DFT results

1. luzonite Ga3AlAs4 [P-43m], Er on Al's site, an ordered alloy: r²SCAN with HSE06 band edges stable dopant charge state q (the only one) 0.00 e
2. non-crystalline In-Ga oxide of metal composition In:Ga = 1:2, O atom (bonded to 1 In and 2 Ga; 2.52 Å from the defect) at an O vacancy with one H 2.3 Å away (charge -1; as H on metal; the missing O was bonded to 1 In and 3 Ga; the metals nearest to the vacant site are Ga at 1.6 Å, Ga at 1.7 Å, Ga at 2.3 Å, In at 2.7 Å and Ga at 3.3 Å): r2SCAN (remark: not checked against measurements; a learned potential made the glass; metals trap two of the electrons, and in HSE06 such forms are almost never as stable as charge +1; without the cell's charged background, about 0.2 eV higher per unit of positive charge; with the core hole its sign may differ) O 1s binding energy shift in the initial-state approximation, relative to the O mean in the pristine film 0.18 eV, change in the atom's initial-state O 1s binding energy on introducing the defect -0.24 eV
3. interfacial Ge dangling bond (Si₂Ge back-bonds) at SiO₂ on unstrained Si₀.₂₅Ge₀.₇₅(001), 0.9 Å into the Si0.25Ge0.75 from interface 1, total charge 0, reaction: Ge• + HCl → Ge-Cl + H: r²SCAN+rVV10 (remark: one path at one site in one model; not checked against measurements) reaction energy for infinitely separated reactants and products 0.80 eV
4. non-crystalline Ga-Zn oxide of metal composition Ga:Zn = 5:1, O atom (bonded to 3 Ga; 3.84 Å from the defect) at an O vacancy (charge +2; the missing O was bonded to 3 Ga; nearest metals Ga at 2.0 Å, Ga at 2.1 Å, Ga at 2.7 Å, Ga at 2.9 Å and Ga at 3.3 Å): r2SCAN (remark: not checked against measurements; a learned potential made the glass; includes a lasting rearrangement of the glass; without the cell's charged background, about 0.2 eV higher per unit of positive charge; with the core hole its sign may differ) O 1s binding energy shift in the initial-state approximation, relative to the O mean in the pristine film -0.15 eV, change in the atom's initial-state O 1s binding energy on introducing the defect -0.08 eV
5. gas-phase reaction Cu(hfac)(PH3) → Cu(hfac) + PH3, hfac: hexafluoroacetylacetonato: a collision-limit estimate on ωB97M(2)//PBE0-D3(BJ) (remark: not checked against measurements) upper-limit estimate of log10(k∞ / s⁻¹) at T = 200 °C -0.8, upper-limit estimate of log10(k∞ / s⁻¹) at T = 300 °C 2.4, upper-limit estimate of log10(k∞ / s⁻¹) at T = 400 °C 4.6
6. zinc-blende GaAs, vacancy–O complex (VAs–OAs), overall spin moment 1 μB when the defect charge is +1, 0 μB when it is 0, metastable arrangement when it is +1: HSE06 (remark: one charge is never the lowest (negative U); such energies were too low in their lab check) vertical luminescence energy for conduction-band electron capture, initial defect charge +1 0.64 eV, vertical valence-band-to-defect transition energy, initial charge +1 0.71 eV
7. bare TiO₂ anatase (101) surface, C atom (bonded to 2 H, C and Al; one of 2 alike) of intact adsorbed AlEt3, at a coverage of 0.86/nm²: r²SCAN+rVV10 (remark: at best metastable, as a reacted form is lower) carbon–hydrogen bond length 1.10 Å, C-C bond distance 1.54 Å, carbon–aluminum bond length 1.97 Å, height h above the top non-H atom of the adsorbate-free slab 2.6 Å
8. reaction CHNH₂* → NH₂* + CH* on Al/Cu-terminated θ-CuAl₂(101): optB88-vdW//rev-vdW-DF2 (remark: not checked against measurements) energy change of the surface reaction, each species adsorbed on its own -0.69 eV